PdAs$_2$ (palladium arsenide) (C2/c, no. 15) by WC (remark: doubtful: it includes the strain energy of another functional's geometry) => formation energy from the elements -0.3 eV/atom